Computed values

[r2SCAN+rVV10//rev-vdW-DF2] SiH3CH3* → CH3* + SiH3* step on a mixed Co/Si-terminated CoSi(100) slab carrying 3.4 co-adsorbed CH2CHCH2 per nm², supercell area of 1.17 nm² (remark: the same calculation in rev-vdW-DF2 missed its lab check on clean surfaces' barriers; the layer rearranges into a higher form than its reference, and a lower one may exist; the slab's lower magnetic state isn't used; the clean surface's value is doubtful): ΔE_a,app (covered − clean), with gas-phase reference states = 0.68 eV
[r²SCAN] Au (Fm-3m, no. 225), Ag diffusion by exchange with a vacancy, replacing gold, with a gold-site vacancy as its partner (remark: not checked against measurements): 3D migration barrier = 0.54 eV, peak energy of the highest impurity–vacancy exchange step, measured from the most strongly bound impurity–vacancy pair = 0.54 eV, impurity–vacancy binding energy (positive if attractive) = 0.00 eV